- biaxially strained H-passivated Si(001)-2×1 (ε = −3.0%), neutral Al atom on Si's site, 2.22 nm² cell: r2SCAN+rVV10 Hirshfeld charge of the Al atom (in the top atomic layer) 0.16 e, Hirshfeld charge of the Al atom (in the second atomic layer) 0.07 e, Hirshfeld charge of the Al atom (in the third atomic layer (between the dimer rows)) 0.07 e, Hirshfeld charge of the Al atom (in the third atomic layer (under a dimer row)) 0.06 e, Hirshfeld charge of the Al atom (in the fourth atomic layer (between the dimer rows)) 0.06 e, Hirshfeld charge of the Al atom (in the fourth atomic layer (under a dimer row)) 0.04 e